Simulation summary

With HSE06, we obtain for a Sr_Zr center in monoclinic zirconia (charge -1, spin 1/2, about C1 symmetry, nucleus: Zr with 7 O at 2.05 to 2.25 Å, 3.14 Å from the atom with the most spin) (remark: this charge is never the stable one; the isotropic part is numerically unsure by about 3 MHz; the isotropic part lacks core polarization) an isotropic ⁹¹Zr hyperfine coupling a of 4.09 MHz.